Crystal  Symmetry  System  Theory  Calculated Eg^dir [eV]
Al6P2AsSb3  P3m1  -  evGW0@r2SCAN  1.372
Na3TeF  Pm-3m  uniaxial strain ∥ [111]: +2.4%  HSE  3.391